Simulation summary

amorphous 4:2:3 indium-gallium-zinc oxide, O atom (neighbours In at 2.04 Å (which has 5 O), In at 2.07 Å (5 O), In at 2.13 Å (5 O); 3.8 Å from the defect) at an O vacancy with one H 2.2 Å away (charge -1; as H on metal; the missing O was bonded to 1 In, 1 Ga and 2 Zn; the metals nearest to the vacant site are Zn at 1.4 Å, Ga at 1.5 Å, Zn at 2.0 Å, In at 2.4 Å and Zn at 3.4 Å)
functional: HSE06 ΔSCF on r²SCAN geometries
remark: not checked against measurements; a learned potential made the glass; it may ionize in a larger cell; metals trap two of the electrons, and in HSE06 such forms are almost never as stable as charge +1; without the cell's charged background, about 0.2 eV higher per unit of positive charge
core-electron binding energy shift ΔCEBE of O 1s from the O mean in the defect-free film: -0.26 eV

amorphous 3:2:1 indium-gallium-zinc oxide, O atom (neighbours In at 2.18 Å (which has 5 O), In at 2.26 Å (6 O), In at 2.28 Å (6 O), In at 2.32 Å (5 O); 2.53 Å from the defect) at an O vacancy (charge +2; the missing O was bonded to 4 In; nearest metals In at 2.3 Å, In at 2.4 Å, In at 2.6 Å, In at 2.7 Å and Ga at 3.3 Å)
functional: LAK ΔSCF on r²SCAN geometries
remark: not checked against measurements; a learned potential made the glass; the structure isn't a minimum in HSE06; without the cell's charged background, about 0.2 eV higher per unit of positive charge
core-electron binding energy shift ΔCEBE of O 1s from the O mean in the defect-free film: -0.24 eV

amorphous In-Zn oxide (In:Zn = 1:3), O atom (neighbours Zn at 1.86 Å (which has 3 O), Zn at 1.95 Å (4 O), Zn at 2.02 Å (4 O), Zn at 2.12 Å (5 O); 2.69 Å from the defect) at an O vacancy (charge +2; the missing O was bonded to 1 In and 3 Zn; nearest metals Zn at 2.2 Å, Zn at 2.4 Å, Zn at 2.4 Å, In at 2.6 Å and Zn at 3.1 Å)
functional: HSE06 ΔSCF on r²SCAN geometries
remark: not checked against measurements; a learned potential made the glass; without the cell's charged background, about 0.2 eV higher per unit of positive charge
core-electron binding energy shift ΔCEBE of O 1s from the O mean in the defect-free film: 0.09 eV

all-amorphous Al2O3-on-SiO2 stack, O atom (bonded to 2 Si at 1.61 to 1.63 Å with an angle of 151°; 3.6 Å from the defect's centre; 5.4 Å into the amorphous SiO2 from the interface) at interstitial H (charge +1; 3.3 Å into the amorphous SiO2 from the interface) in a stack
functional: r²SCAN ΔSCF on HSE06 geometries
remark: atoms' shifts narrowly missed their lab check; one small model of the interface; includes this model's interface dipole
O 1s binding energy shift relative to the average inside the defect-free amorphous Al2O3: 1.24 eV

amorphous Al2O3 on amorphous InGaZnO4, O atom (bonded to 1 S at 1.67 Å, 1 Al at 2.01 Å and 1 In at 2.06 Å; bonded to the added S; 1.7 Å into the amorphous InGaZnO4 from the interface) at an O vacancy with added S (charge +2; 1.6 Å into the amorphous InGaZnO4 from the interface) in a stack
functional: r²SCAN ΔSCF on HSE06 geometries
remark: atoms' shifts narrowly missed their lab check; one small model of the interface
O 1s binding energy shift relative to the average inside the defect-free amorphous InGaZnO4: 2.17 eV

rutile TiO2, Tc_{Ti}, charge +3, atom: O with 1 Tc at 1.80 Å and 2 Ti at 2.14 Å, 1.8 Å from the defect
functional: r²SCAN ΔSCF
remark: such values missed their lab check
binding-energy shift of the O 1s photoemission peak from its position in the defect-free material: 0.76 eV
O 1s BE shift due to initial-state effects, relative to the perfect lattice: 1.22 eV
final-state contribution to the O 1s core-level shift relative to the perfect crystal: -0.46 eV

amorphous In-Ga oxide (In:Ga = 1:2), O atom (of a hydroxyl; neighbours Ga at 1.90 Å (which has 4 O), Ga at 1.94 Å (4 O); H at 0.979 Å; 0.98 Å from the defect) at interstitial H (charge +1; as a hydroxyl; nearest metals Ga at 2.4 Å, Ga at 2.4 Å, Ga at 3.0 Å, Ga at 3.1 Å and In at 3.4 Å)
functional: HSE06 ΔSCF on r²SCAN geometries
remark: a learned potential made the glass; without the cell's charged background, about 0.2 eV higher per unit of positive charge
core-electron binding energy shift ΔCEBE of O 1s from the O mean in the defect-free film: 2.44 eV

indium gallium oxide (amorphous, 3 In per 1 Ga), O atom (of a hydroxyl; neighbours Ga at 1.97 Å (which has 4 O), In at 2.34 Å (5 O), In at 2.64 Å (6 O); H at 0.986 Å; 0.99 Å from the defect) at an O vacancy holding two H (charge +2; as one H on metal and a hydroxyl; the missing O was bonded to 2 In and 2 Ga; nearest metals Ga at 1.8 Å, In at 2.4 Å, Ga at 2.4 Å, In at 2.4 Å and Ga at 3.4 Å)
functional: HSE06 ΔSCF on r²SCAN geometries
remark: a learned potential made the glass; without the cell's charged background, about 0.2 eV higher per unit of positive charge
core-electron binding energy shift ΔCEBE of O 1s from the O mean in the defect-free film: 1.96 eV

indium gallium oxide (amorphous, 1 In per 5 Ga), O atom (neighbours Ga at 1.89 Å (which has 4 O), Ga at 1.92 Å (4 O), Ga at 1.94 Å (4 O)), defect-free, quenched sample 4
functional: HSE06 ΔSCF on r²SCAN geometries
remark: not checked against measurements; a learned potential made the glass
core-electron binding energy shift ΔCEBE of O 1s from the O mean in the defect-free film: 0.98 eV

slab of orthorhombic Hf0.5Zr0.5O2 between the (001) faces of two tungsten electrodes, O atom (bonded to 2 Hf at 2.11 to 2.26 Å and 2 Zr at 2.20 to 2.32 Å; 2.7 Å from the defect's centre; 3.8 Å into the orthorhombic Hf0.5Zr0.5O2 from the electrode's outer plane that the polarization points towards) at an O vacancy (4.1 Å into the orthorhombic Hf0.5Zr0.5O2 from the electrode's outer plane that the polarization points towards) in a stack
functional: r²SCAN ΔSCF
remark: atoms' shifts narrowly missed their lab check; one small model of the interface; the shift's zero is unsure by a few tenths of an eV
O 1s binding-energy shift relative to the defect-free orthorhombic Hf0.5Zr0.5O2 mean line, 3–5.5 Å from the metal interface: 0.08 eV

HfO2/SiO2 on Si(110), O atom (bonded to 3 Hf at 2.02 to 2.28 Å; 5.2 Å from the defect's centre; 3.2 Å into the amorphous HfO2 from the SiO2/HfO2 interface nearest the channel's lower face) at interstitial H (charge +1; 5.2 Å into the amorphous HfO2 from the SiO2/HfO2 interface nearest the channel's lower face) in a stack
functional: HSE06 ΔSCF
remark: atoms' shifts narrowly missed their lab check; one small model of the interface; includes a wider rearrangement of the stack; includes this model's interface dipole
E_B(O 1s) − mean E_B(O 1s, interior of defect-free a-SiO2 on the upper channel face): -1.27 eV

Hf0.5Zr0.5O2/SiO2 gate stack on Si(001), O atom (bonded to 3 Zr at 2.06 to 2.35 Å; 2.5 Å from the defect's centre; 3.8 Å into the amorphous Hf0.5Zr0.5O2 from the SiO2/Hf0.5Zr0.5O2 interface nearest the channel's lower face) at an O vacancy (charge +2; 2.8 Å into the amorphous Hf0.5Zr0.5O2 from the SiO2/Hf0.5Zr0.5O2 interface nearest the channel's lower face) in a stack
functional: HSE06 ΔSCF
remark: atoms' shifts narrowly missed their lab check; one small model of the interface; atoms move off their sites; the defect has rebonded away from its first site; a final state kept from drawing electrons into an empty level; includes this model's interface dipole
E_B(O 1s) − mean E_B(O 1s, interior of defect-free a-SiO2 on the upper channel face): -1.34 eV

bare Mo(110), O atom (bonded to C and Si) of intact adsorbed SiPh(OMe)3, coverage 0.65 per nm²
functional: RPBE ΔSCF on r²SCAN+rVV10 geometries
remark: not checked against measurements; the hole is probably overscreened in this small cell; a charge-transfer final state, so the main line may lie higher
core-level O 1s binding-energy shift (relative to O bonded to C and Si in gaseous SiPh(OMe)3, after adding the adsorbate-free surface's work function): -0.14 eV

indium zinc oxide (amorphous, 1 In per 2 Zn), O atom (neighbours Zn at 1.99 Å (which has 4 O), In at 2.08 Å (5 O), In at 2.14 Å (5 O); 2.47 Å from the defect) at an O vacancy holding one H (charge -1; as H on metal; the missing O was bonded to 2 In and 2 Zn; nearest metals In at 1.9 Å, Zn at 2.1 Å, Zn at 2.1 Å, In at 2.2 Å and Zn at 3.5 Å)
functional: LAK ΔSCF on r²SCAN geometries
remark: not checked against measurements; a learned potential made the glass; it may ionize in a larger cell; metals trap two of the electrons, and in HSE06 such forms are almost never as stable as charge +1; without the cell's charged background, about 0.2 eV higher per unit of positive charge
core-electron binding energy shift ΔCEBE of O 1s from the O mean in the defect-free film: -0.59 eV

a-InGaZnO4 (cooling rate 3 K/ps), O atom (neighbours Zn at 1.97 Å (which has 4 O), In at 2.15 Å (5 O), In at 2.18 Å (3 O), Zn at 2.27 Å (5 O); 3.51 Å from the defect) at an O vacancy holding one H (charge -1; as H on metal; the missing O was bonded to 1 In, 1 Ga and 1 Zn; nearest metals Ga at 1.6 Å, In at 1.9 Å, Zn at 1.9 Å, Ga at 3.2 Å and In at 3.5 Å)
functional: LAK ΔSCF on r²SCAN geometries
remark: not checked against measurements; a learned potential made the glass; metals trap two of the electrons, and in HSE06 such forms are almost never as stable as charge +1; includes a lasting rearrangement of the glass; without the cell's charged background, about 0.2 eV higher per unit of positive charge
core-electron binding energy shift ΔCEBE of O 1s from the O mean in the defect-free film: -0.56 eV

amorphous 1:1:4 indium-gallium-zinc oxide, O atom (of those within 4 Å) whose 1s level changes most at interstitial H (charge -1)
functional: HSE06 ΔSCF on r²SCAN geometries
remark: not checked against measurements; a learned potential made the glass; without the cell's charged background, about 0.2 eV higher per unit of positive charge; some sites include a lasting rearrangement of the glass; most sites probably have a lower form
O 1s core-level binding energy shift relative to the O average in the defect-free film, averaged over the 5 sites bonded to 1 In and 3 Zn: -0.52 eV